At the r2SCAN level, the (10-10) anti-NiAs-type niobium nitride surface (7.7 Å thick film) shows a work function Φ of 3.64 eV. Measurements on NbN (phase not stated) find a work function of 3.92 eV.
At the PBE level, Li3 Nb1 S2 Te2 in #35 shows an isotropic aggregate V_S of 1.445 km s⁻¹ and a Debye temperature (elastic) of 150.6 K.